First-principles data

According to r2SCAN meta-GGA, an O atom (bonded to 1 In, 1 Ga and 1 Zn; 3.96 Å from the defect) at interstitial H (charge -1; as H on metal; nearest metals Zn at 1.7 Å, Zn at 1.8 Å, Ga at 3.0 Å, Ga at 3.0 Å and Zn at 3.2 Å) in am-InGaZnO$_4$ (remark: not checked against measurements; a learned potential made the glass; usually not the lowest form at this charge; without the cell's charged background, about 0.2 eV higher per unit of positive charge; with the core hole its sign may differ) has an initial-state O 1s core-level binding energy shift relative to the O average in the defect-free film of -0.38 eV and an initial-state contribution to the O 1s binding energy shift, referenced to the same atom with no defect present of 0.00 eV.